Simulation summary

r²SCAN+rVV10 run on Mg₃AsP [P2₁/m] finished: mean Bader basin volume V_Bader of Mg = 7.0 Å³, mean Bader basin volume V_Bader of As = 48.9 Å³, mean Bader basin volume V_Bader of P = 50.0 Å³
r2SCAN run on CuRu₂La₂ [C2/c] finished: La 5d partial density of states at the Fermi level per eV per La atom = 0.45, La 4f partial density of states at the Fermi level per eV per La atom = 0.053, Ru 4d partial density of states at the Fermi level per eV per Ru atom = 0.68, Cu 3d partial density of states at the Fermi level per eV per Cu atom = 0.098
r2SCAN run on RhNiMg₂ [P4/mmm] finished: unscreened Drude plasma energy = 5.21 eV, lowest unscreened intraband plasma energy over electric-field directions = 4.81 eV, energy of the lowest-lying plasmon = 14.99 eV, −Re(ε)/Im(ε) at a wavelength of 633 nm = 0.57, solar energy absorption of an opaque layer = 35 %, VLT (10 nm film) = 32 %
r2SCAN run on Ti₂Mg₂BaO₇ [Imm2] finished: calculated min. direct gap = 3.36 eV
r2SCAN run on δ-gallium [R3̄m] finished: Ga 4s partial density of states at the Fermi level per eV per Ga atom = 0.096, Ga 4p partial density of states at the Fermi level per eV per Ga atom = 0.24
r2SCAN run on BiZr₂P [P6₃/mmc] finished: plasma energy ħω_p = 2.39 eV, RMS Fermi velocity = 4.30 ×10⁵ m/s, ρ·λ = 41.7 ×10⁻¹⁶ Ω m², min. plasma freq. = 2.28 eV, maximum Drude plasma frequency = 2.44 eV, resistivity–mean free path product along the best axis = 39.3 ×10⁻¹⁶ Ω m²
HSE06 run on Tl₂Rb₂S₃ [C2/m] finished: calculated Eg = 0.95 eV
r²SCAN+rVV10 run on C₁₃H₉ClCu₂N₄ [P1̄] finished: volume per atom = 10.6 Å3/atom